| Crystal | Space group | Case | Method | Substitution energy E_sub [eV] |
|---|---|---|---|---|
| Al4As3Sb | I-42m | substitutional tin impurity at the antimony site, on 1 of 4 sublattice sites | PET-OMat-S (machine-learned potential) | 1.27 |
| MgZrAu6 | C2/m | substitutional tantalum impurity at the zirconium site, on 1 of 4 sublattice sites | HSE | 2.00 |